At the DFT (r2SCAN) level, an O atom (bonded to 2 In and 1 Ga; 3.84 Å from the defect) at interstitial H (charge -1; as a hydroxyl; nearest metals Ga at 2.5 Å, In at 2.7 Å, Ga at 3.1 Å, In at 3.2 Å and Ga at 3.2 Å) in a-InGaO (In:Ga = 1:2) (remark: such values missed their lab check; a learned potential made the glass; the structure isn't a minimum in HSE06; metals trap two of the electrons, and in HSE06 such forms are almost never as stable as charge +1; includes a lasting rearrangement of the glass) shows a quadrupole coupling C_Q of ¹⁷O of 5.60 MHz and a field-gradient asymmetry η of 0.38.

At the HSE06 on r2SCAN geometries level, an O atom (bonded to 3 In; 3.04 Å from the defect) at an O vacancy with one H 3.8 Å away (charge -1; as H on metal; the missing O was bonded to 3 In; the metals nearest to the vacant site are In at 1.8 Å, In at 1.9 Å, In at 2.2 Å, In at 3.5 Å and In at 3.5 Å) in amorphous In2O3 (remark: such values missed their lab check; a learned potential made the glass; it may ionize in a larger cell; metals trap two of the electrons, and in HSE06 such forms are almost never as stable as charge +1) shows a quadrupole coupling C_Q of ¹⁷O of 5.63 MHz.

According to LAK on r2SCAN geometries, an O atom (bonded to 3 Ga at 1.86 to 1.89 Å) in a-InGaO (In:Ga = 1:5) (defect-free, quenched sample 3) (remark: such values missed their lab check; a learned potential made the glass) has a quadrupole coupling C_Q of ¹⁷O of 5.11 MHz.

At the HSE06 on r2SCAN geometries level, an O atom (bonded to 4 In; 3.15 Å from the defect) at interstitial H (charge +1; as a hydroxyl; nearest metals In at 2.6 Å, In at 2.8 Å, In at 2.9 Å, In at 2.9 Å and In at 3.1 Å) in a-InZnO (In:Zn = 5:1) (remark: such values missed their lab check; a learned potential made the glass) shows a quadrupole coupling C_Q of ¹⁷O of 2.57 MHz.

At the LAK on r2SCAN geometries level, an O atom (bonded to 2 In, 1 Ga and 1 Zn; 3.51 Å from the defect) at interstitial H (charge +1; as a hydroxyl; nearest metals Ga at 2.4 Å, Ga at 2.5 Å, Ga at 2.6 Å, In at 2.8 Å and Zn at 2.8 Å) in amorphous In-Ga-Zn-O (In:Ga:Zn = 2:3:1) (remark: such values missed their lab check; a learned potential made the glass) shows a quadrupole coupling C_Q of ¹⁷O of 5.32 MHz.

At the LAK on r2SCAN geometries level, an O atom (bonded to 3 In and 1 Zn at 2.12 to 2.19 Å) in amorphous In-Ga-Zn-O (In:Ga:Zn = 5:1:3) (defect-free, quenched sample 5) (remark: such values missed their lab check; a learned potential made the glass) shows a quadrupole coupling C_Q of ¹⁷O of 2.02 MHz.

At the LAK on r2SCAN geometries level, an O atom (bonded to 2 Ga and 1 Zn at 1.83 to 1.99 Å) in amorphous In-Ga-Zn-O (In:Ga:Zn = 1:3:6) (defect-free, quenched sample 7) (remark: such values missed their lab check; a learned potential made the glass) shows a quadrupole coupling C_Q of ¹⁷O of 5.04 MHz.

At the r2SCAN with semicore states level, an O atom (bonded to 1 Ga and 3 Zn at 1.85 to 2.40 Å) in a-GaZnO (Ga:Zn = 1:5) (defect-free, quenched sample 5) (remark: such values missed their lab check; a learned potential made the glass) shows a quadrupole coupling C_Q of ¹⁷O of 3.56 MHz.

At the LAK on r2SCAN geometries level, an O atom (bonded to 2 In and 1 Ga; 3.35 Å from the defect) at interstitial H (charge -1; as a hydroxyl; nearest metals Ga at 2.3 Å, In at 2.7 Å, In at 2.8 Å, In at 2.9 Å and In at 3.1 Å) in amorphous In-Ga oxide (In:Ga = 3:1) (remark: such values missed their lab check; a learned potential made the glass; metals trap two of the electrons, and in HSE06 such forms are almost never as stable as charge +1; includes a lasting rearrangement of the glass) shows a quadrupole coupling C_Q of ¹⁷O of 4.08 MHz.

At the LAK on r2SCAN geometries level, an O atom (bonded to 3 In and 1 Zn at 2.06 to 2.35 Å) in amorphous In-Ga-Zn oxide (In:Ga:Zn = 5:1:6) (defect-free, quenched sample 5) (remark: such values missed their lab check; a learned potential made the glass) shows a quadrupole coupling C_Q of ¹⁷O of 2.97 MHz.

At the LAK on r2SCAN geometries level, an O atom (bonded to 1 In and 2 Ga; 3.21 Å from the defect) at interstitial H (charge +1; as a hydroxyl; nearest metals In at 2.7 Å, In at 2.8 Å, In at 3.0 Å, Ga at 3.2 Å and Ga at 3.3 Å) in amorphous InGaZnO4 of low density (5.53 g/cm³) (remark: such values missed their lab check; a learned potential made the glass; includes a lasting rearrangement of the glass) shows a quadrupole coupling C_Q of ¹⁷O of 4.85 MHz.

At the DFT (r2SCAN) level, an O atom (bonded to 3 Ga; 2.65 Å from the defect) at an O vacancy (charge 0; the missing O was bonded to 1 In, 2 Ga and 1 Zn; nearest metals Ga at 1.5 Å, Zn at 1.7 Å, Ga at 2.3 Å, In at 2.3 Å and Ga at 3.5 Å) in amorphous In-Ga-Zn-O (In:Ga:Zn = 1:4:1) (remark: such values missed their lab check; a learned potential made the glass) shows a quadrupole coupling C_Q of ¹⁷O of 4.73 MHz and a field-gradient asymmetry η of 0.52.

At the LAK on r2SCAN geometries level, an O atom (bonded to 2 Ga and 1 Zn at 1.88 to 1.92 Å) in amorphous Ga-Zn oxide (Ga:Zn = 1:1) (defect-free, quenched sample 6) (remark: such values missed their lab check; a learned potential made the glass) shows a quadrupole coupling C_Q of ¹⁷O of 3.41 MHz.

According to HSE06 on r2SCAN geometries, an O atom (bonded to 1 In and 2 Ga; 2.97 Å from the defect) at an O vacancy holding one H (charge +1; as H on metal; the missing O was bonded to 1 In and 2 Ga; nearest metals Ga at 1.6 Å, In at 2.1 Å, Ga at 2.1 Å, In at 3.5 Å and Ga at 3.7 Å) in a-InGaO (In:Ga = 1:1) (remark: such values missed their lab check; a learned potential made the glass) has a quadrupole coupling C_Q of ¹⁷O of 5.76 MHz.

At the HSE06 on r2SCAN geometries level, an O atom (bonded to 3 In and 1 Zn; 3.60 Å from the defect) at an O vacancy (charge 0; the missing O was bonded to 3 In; nearest metals In at 2.0 Å, In at 2.3 Å, In at 2.6 Å, Zn at 3.2 Å and Zn at 3.3 Å) in a-InZnO (In:Zn = 1:1) (remark: such values missed their lab check; a learned potential made the glass; it may ionize in a larger cell) shows a quadrupole coupling C_Q of ¹⁷O of 2.93 MHz.

At the r2SCAN with semicore states level, an O atom (bonded to 1 In, 1 Ga and 1 Zn at 1.85 to 2.10 Å) (the lower in coupling of 2 such) in amorphous In-Ga-Zn-O (In:Ga:Zn = 1:1:2) (defect-free, quenched sample 7) (remark: such values missed their lab check; a learned potential made the glass) shows a quadrupole coupling C_Q of ¹⁷O of 5.25 MHz.

At the LAK on r2SCAN geometries level, an O atom (bonded to 3 In; 2.89 Å from the defect) at interstitial H (charge +1; as a hydroxyl; nearest metals In at 2.4 Å, In at 2.6 Å, In at 2.7 Å, In at 2.8 Å and In at 3.1 Å) in amorphous In-Ga-Zn-O (In:Ga:Zn = 10:1:1) (remark: such values missed their lab check; a learned potential made the glass; the sign means little, as η is near 1) shows a quadrupole coupling C_Q of ¹⁷O of 4.14 MHz.

According to DFT (r2SCAN), an O atom (bonded to 2 In and 1 Zn; 2.98 Å from the defect) at an O vacancy holding one H (charge -1; as H on metal; the missing O was bonded to 3 In and 1 Zn; nearest metals Zn at 1.7 Å, In at 1.9 Å, In at 2.0 Å, In at 2.4 Å and Ga at 3.7 Å) in amorphous In-Ga-Zn-O (In:Ga:Zn = 2:1:1) (remark: such values missed their lab check; a learned potential made the glass; it may ionize in a larger cell; metals trap two of the electrons, and in HSE06 such forms are almost never as stable as charge +1) has a quadrupole coupling C_Q of ¹⁷O of 3.12 MHz and a field-gradient asymmetry η of 0.65.

According to LAK on r2SCAN geometries, an O atom (bonded to 3 In and 1 Zn; 3.02 Å from the defect) at an O vacancy (charge 0; the missing O was bonded to 4 In; nearest metals In at 2.0 Å, In at 2.1 Å, In at 2.2 Å, In at 2.6 Å and Ga at 3.5 Å) in amorphous In-Ga-Zn-O (In:Ga:Zn = 3:1:2) (remark: such values missed their lab check; a learned potential made the glass; includes a lasting rearrangement of the glass; the sign means little, as η is near 1) has a quadrupole coupling C_Q of ¹⁷O of 2.47 MHz.

At the DFT (r2SCAN) level, an O atom (bonded to 4 In; to 2 In and 1 Zn without the defect; 2.67 Å from the defect) at interstitial H (charge -1; as a hydroxyl; nearest metals Zn at 2.4 Å, In at 2.6 Å, In at 2.7 Å, In at 3.0 Å and In at 3.3 Å) in amorphous In-Ga-Zn-O (In:Ga:Zn = 4:1:1) (remark: such values missed their lab check; a learned potential made the glass; metals trap two of the electrons, and in HSE06 such forms are almost never as stable as charge +1; includes a lasting rearrangement of the glass) shows a quadrupole coupling C_Q of ¹⁷O of -2.16 MHz and a field-gradient asymmetry η of 0.45.

According to LAK on r2SCAN geometries, an O atom (bonded to 4 Zn; 3.99 Å from the defect) at interstitial H (charge -1; as a hydroxyl; nearest metals Zn at 2.4 Å, Zn at 2.6 Å, Zn at 2.7 Å, Zn at 2.9 Å and Zn at 3.0 Å) in a-InZnO (In:Zn = 1:5) (remark: such values missed their lab check; a learned potential made the glass; it may ionize in a larger cell; metals trap two of the electrons, and in HSE06 such forms are almost never as stable as charge +1) has a quadrupole coupling C_Q of ¹⁷O of -1.76 MHz.

At the LAK on r2SCAN geometries level, an O atom (bonded to 1 In, 1 Ga and 1 Zn; 3.24 Å from the defect) at interstitial H (charge -1; as a hydroxyl; nearest metals Zn at 2.5 Å, Ga at 2.5 Å, Ga at 2.6 Å, Zn at 2.9 Å and Ga at 3.1 Å) in amorphous In-Ga-Zn oxide (In:Ga:Zn = 1:2:1) (remark: such values missed their lab check; a learned potential made the glass; it may ionize in a larger cell; metals trap two of the electrons, and in HSE06 such forms are almost never as stable as charge +1; includes a lasting rearrangement of the glass) shows a quadrupole coupling C_Q of ¹⁷O of 5.65 MHz.

At the HSE06 on r2SCAN geometries level, an O atom (bonded to 1 Ga and 3 Zn; 2.75 Å from the defect) at an O vacancy holding one H (charge -1; as H on metal; the missing O was bonded to 4 Zn; nearest metals Zn at 1.8 Å, Zn at 1.8 Å, Zn at 2.0 Å, Zn at 2.2 Å and Ga at 3.1 Å) in amorphous Ga-Zn oxide (Ga:Zn = 1:2) (remark: such values missed their lab check; a learned potential made the glass; it may ionize in a larger cell; metals trap two of the electrons, and in HSE06 such forms are almost never as stable as charge +1) shows a quadrupole coupling C_Q of ¹⁷O of -3.10 MHz.

According to DFT (r2SCAN), an O atom (bonded to 2 Ga and 1 Zn; 3.13 Å from the defect) at interstitial H (charge -1; as a hydroxyl; nearest metals Ga at 2.3 Å, Zn at 2.5 Å, Ga at 2.7 Å, Zn at 2.8 Å and Ga at 2.9 Å) in amorphous Ga-Zn oxide (Ga:Zn = 2:1) (remark: such values missed their lab check; a learned potential made the glass; metals trap two of the electrons) has a quadrupole coupling C_Q of ¹⁷O of 5.96 MHz and a field-gradient asymmetry η of 0.30.